Computed values

## monoclinic K2LiNaS2 (C2, monoclinic)
LDA results
energy of formation: -1.16 eV/atom

## tetragonal PtLaAg (P4/nmm, tetragonal)
HSE06 results
remark: doubtful: it includes the strain energy of another functional's geometry
energy of formation: -0.87 eV/atom

## Ta6C3N (R3)
MACE-MPA-0 (machine-learned potential) results
energy of formation: -0.70 eV/atom

## rhombohedral HgPt4 (R-3m, rhombohedral)
OFR2 results
energy of formation: 0.07 eV/atom

## monoclinic ZnCd3Se4 (Cm, monoclinic)
r2SCAN results
energy of formation: -0.77 eV/atom

## orthorhombic HgMg7O8 (Pmmm, orthorhombic)
revTPSS results
remark: doubtful: it includes the strain energy of another functional's geometry
energy of formation: -2.40 eV/atom

## monoclinic Be2Br3I (Cm, monoclinic)
r2SCAN+D3(BJ) results
energy of formation: -1.20 eV/atom

## cubic MoMgSrBaO6 (F-43m, cubic)
r2SCAN results
energy of formation: -2.89 eV/atom